Computed values

β-Si₃N₄(0001) with 6.0 NH₂/nm² and 6.0 NH/nm², band of the rock of CH3 bonded to N (mixed with the antisymmetric deformation of CH3 bonded to N; the highest in wavenumber of 4 such; one mode per cell) at the reacting site after the step N-H* + SiMe2(NMe2)2 → N-SiMe2(NMe2)* + HNMe2, 1.5 nm² cell
functional: PBEsol
remark: not checked against measurements; the product may have lower forms
I_IR per cell (E ⊥ surface): 12 km/mol